HSE06 run on Ba2CaCuNi2F14 (Cc) finished: theoretical direct band gap = 1.31 eV
HSE06 run on rubidium cadmium thorium sulfide (Rb2CdThS4) (P2/m) finished: theoretical direct band gap = 3.09 eV, theoretical band gap including spin-orbit coupling = 2.86 eV, theoretical E_g^dir (with SOC) = 3.09 eV
HSE06 run on silver plutonium fluoride (AgPuF5) (C2/c) finished: theoretical direct band gap = 2.91 eV
HSE06 run on lanthanum zinc arsenide (LaZn3As3) (Pnma) finished: theoretical direct band gap = 0.61 eV, theoretical band gap including spin-orbit coupling = 0.38 eV